Simulation summary

With HSEsol, we obtain for CsZn4P3 (P4/mmm) a calculated band gap of 0.79 eV.
Calculations on UGeSe (P4/nmm) with r2SCAN yield a crystal density of 9.40 g/cm³, a cohesive energy of 5.02 eV atom⁻¹ and a DOS(EF) of 0.939 per eV per atom. Measurements on it find a density of 9.86 g/cm³ (tetragonal, calculated from X-ray lattice parameters).